HISS gives substitutional Mn on the Hf site (Mn<sub>Hf</sub>) in hafnon (HfSiO<sub>4</sub>) (net spin 4 μB at charge -1 and 5 μB at charge -2) a generalised configuration coordinate offset ΔQ between the -1 and -2 charge states of 2.97 amu^½ Å and a maximum ionic displacement between the -1 and -2 charge states of 0.19 Å. HISS + one-dimensional multiphonon theory with HSE06 coupling predicts that substitutional Si on the Zn site next to interstitial H (Si<sub>Zn</sub>–H<sub>i</sub>) in wurtzite ZnO (space group No. 186) (net spin 1 μB at charge +2 and 0 μB at charge +1) (remark: one charge is never the lowest (negative U); the pair isn't bound at some charges; near or past the s-wave limit, so it only shows fast capture; such values missed their lab check badly, and real capture can be far faster) has an electron-capture cross section of the +2 charge state at room temperature, direct multiphonon process of 4.7e-12 cm². r2SCAN on HSE06 geometries predicts that B on Si's site next to Mg on Si's site in 4H-SiC (space group P63mc) (4H polytype, charge -1, spin 1, on the quasi-cubic site of Si and the quasi-cubic site of Si, about C1 symmetry, nucleus: B with 4 C at 1.67 to 1.78 Å, part of the defect, 1.67 Å from the atom with the most spin) (remark: the ground state is unsure) has a spin density integrated over the atom's Voronoi cell of -0.005 electrons. RPBE predicts that indium at the coincidence-lattice interface between the (110) face of Mo and the (001) face of TiN (one solute atom per 0.84 nm², matched at 12:10 surface cells, rotated by 26.2°, TiN strained by -1.9% and -4.1%) (remark: the same calculation in r2SCAN missed its lab check; an idealized interface, with no sites tried inside the TiN; the fracture surfaces are metastable) has a free-surface minus interface segregation energy per solute atom (Rice-Wang, negative = embrittling), with the solute on the TiN fracture surface of 0.36 eV. optB88-vdW//rev-vdW-DF2 predicts that Zn(C<sub>2</sub>H<sub>5</sub>)<sub>2</sub> adsorbed on Rh(111) precovered with 1.3 hfac per nm² (1.57 nm² cell, hfac: hexafluoroacetylacetonate) (remark: the same calculation in rev-vdW-DF2 missed its lab check on clean surfaces; an adsorbed state may be short-lived; it may split as it lands) has an energy of adsorption (negative = exothermic) of -1.32 eV. DD-PBE0 on HSE06 geometries predicts that substitutional S on the O site next to substitutional W on the Hf site (S<sub>O</sub>–W<sub>Hf</sub>) in baddeleyite-type HfO<sub>2</sub> (charge 0, spin 1, on the O site with 3 Hf at a mean 2.08 Å, about C1 symmetry, nucleus: Hf with 6 O at 2.03 to 2.34 Å and 1 S at 2.39 Å, 4.4 Å from the atom with the most spin) (remark: hardly checked against measurements for such a metal; the isotropic part lacks core polarization) has a Hf-177 isotropic HFCC of 11.3 MHz and a dipolar ¹⁷⁷Hf hyperfine coupling constant T (A∥ = a<sub>iso</sub> + 2T) of 0.81 MHz. TASK on r2SCAN geometries gives ZnTe (F-43m) with As on 6.25% of the Te sites (1.1×10²¹ cm⁻³) (periodic array of neutral dopants, at the undoped r2SCAN+rVV10 lattice, no spin-orbit coupling) (remark: the same calculation in HSE06 missed its lab check) a calculated change in the gap between the host-like VBM and CBM on doping of -0.091 eV. G0W0@ωB97X-D3(BJ)//ωB97X-D3(BJ) predicts that gaseous WO2 (name: tungsten dioxide) (remark: not checked against measurements; spin-contaminated) has a negative of the energy of occupied level 7 relative to vacuum, counted from the highest, degenerate levels grouped of 28.7 eV. harmonic transition-state theory on optB88-vdW//rev-vdW-DF2 predicts that the decomposition of SiH<sub>2</sub>I<sub>2</sub>* to SiHI<sub>2</sub>* + H* over silicon-terminated TaSi<sub>2</sub>(10-12) with preadsorbed iodine (6.5 atoms/nm²) (1.53 nm² cell) (remark: the same calculation in rev-vdW-DF2 missed its lab check on clean surfaces' barriers; the barrier may be far too high, as the path may not begin at the reactant's lowest pose; the surface itself rearranges; the search may have missed a lower arrangement of the layer; a lower path, on which other bonds change too, may exist; any barrier to entering the layer is left out) has a log10(reaction probability per collision from the gas) at 300 °C, site blocking by the layer ignored of -19.4. r2SCAN gives substitutional Ca on the Al site (Ca<sub>Al</sub>) in ScAl<sub>7</sub>N<sub>8</sub> (scandium aluminum nitride) (space group No. 8) (an ordered alloy, on the 2a site with 4 N neighbours at a mean 1.91 Å) an unpaired electron count at charge 0 of 1 and an unpaired electron count at charge -1 of 0.0. LDA gives a rock-salt BaO supercell with 2 of its 16 Ba atoms replaced by Mg (one quasi-random cell, stress-free, space group Cm, pseudocubic axes a ≤ b ≤ c) (remark: not checked against measurements; includes local shifts around the defects) an average Ba polar off-centering along a of 0.083 Å, an average polar displacement of Ba along b of 0.083 Å and an average c-axis polar displacement of barium atoms of 0.121 Å. LAK on r2SCAN geometries gives bulk InSb (F-43m) in which 1.56% of the antimony sites are occupied by silicon (impurity density 2.3×10²⁰ cm⁻³) (periodic array of neutral dopants, at the undoped r2SCAN+rVV10 lattice, no spin-orbit coupling) (remark: not checked against measurements) a shift of the valence band maximum on doping, referenced to the host atomic cores of 0.025 eV, a spectral weight retained by the valence band edge of 99 %, a silicon character of the valence band edge of 0.9 %, an energy shift of the bottom of the conduction band on doping, with the cores of the host atoms lined up of 0.022 eV, a band-unfolding weight of the CBM state of 100 % and a Si character at the bottom of the conduction band of 0.6 %. LAK on r2SCAN geometries gives an In atom (bonded to 5 O; to 6 O without the defect; 2.66 Å from the defect) at an O vacancy with one H 2.1 Å away (charge -1; as H on metal; the missing O was bonded to 2 In and 2 Zn; the metals nearest to the vacant site are In at 1.4 Å, Zn at 2.2 Å, Zn at 2.6 Å, Zn at 2.7 Å and In at 2.7 Å) in amorphous In-Ga-Zn oxide (In:Ga:Zn = 5:1:6) (remark: such values missed their lab check, which had only other elements; a learned potential made the glass; the structure isn't a minimum in HSE06; it may ionize in a larger cell; metals trap two of the electrons, and in HSE06 such forms are almost never as stable as charge +1; the sign means little, as η is near 1) a C_Q(¹¹⁵In) of -210 MHz. HSE06 ΔSCF on r2SCAN+rVV10 geometries gives a surface Zr atom (bonded to 6 O, and to F of the adsorbate; 1.2 Å below the adsorbate-free surface's top heavy atom) beside reacted CF2 (split into CHFO (with OH from the slab, on Zr) and F (on Zr)) on hydroxyl-covered monoclinic ZrO<sub>2</sub>(-111) with a bridging OH density of 4.5 × 10¹⁴ cm⁻² (coverage 0.75 per nm²) (remark: its lab check passed, but had no case like this; other products may be lower; less sure for a transition metal in a compound) a Zr 3d5/2 CLS relative to the substrate component of 0.29 eV. harmonic transition-state theory on optB88-vdW//rev-vdW-DF2 gives the splitting of Al(C<sub>2</sub>H<sub>5</sub>)<sub>3</sub>Cl* into Al(C<sub>2</sub>H<sub>5</sub>)<sub>2</sub>Cl* and C<sub>2</sub>H<sub>5</sub>* on the NiAl(100) surface with aluminum as the outermost layer (remark: the same calculation in rev-vdW-DF2 missed its lab check on barriers) a log10(k<sub>f</sub>/s⁻¹) at 200 °C of 9.3, a log10(k<sub>f</sub>/s⁻¹) at 300 °C of 9.9, a log10(k<sub>f</sub>/s⁻¹) at 400 °C of 10.3 and a log10 of the reverse rate coefficient in s⁻¹ per surface site at 300 °C, for unit coverages of the reacting species of 1.8. transition-state theory on HSE06-D3(BJ)//r2SCAN+rVV10 gives the ligand transfer F* + SnCl2 → Cl* + SnFCl, which hands Cl to a top Si atom (originally bonded to 3 O and 1 F) on α-cristobalite SiO<sub>2</sub>(101) at a surface fluorine density of 4.9 nm⁻² (1.63 nm² cell) (remark: r2SCAN+rVV10 missed its lab check on barriers; a lower path may exist) a log10 of the reaction rate per free site (s⁻¹) from the gas at 1 Torr and 150 °C of -8.2, a log10 of the reaction rate per free site (s⁻¹) from the gas at 1 Torr and 250 °C of -6.4, a log10 of the reaction rate per free site (s⁻¹) from the gas at 1 Torr and 350 °C of -5.2, a log10 of the rate constant (s⁻¹) from the adsorbed state at 150 °C of -2.9, a log10 of the rate constant (s⁻¹) from the adsorbed state at 250 °C of -0.1 and a log10 of the rate constant (s⁻¹) from the adsorbed state at 350 °C of 1.9.